Calculated properties

HSE06 run on CdHgZnSe3 [Cm] finished: heat of formation = -0.64 eV per atom